Formula, Space group, Case, Theory, CBM effective mass [m0]
GaAl₃O₆, Cm, +1.5% biaxial (001) strain at constant perpendicular cell length, DFT (PBEsol), 0.34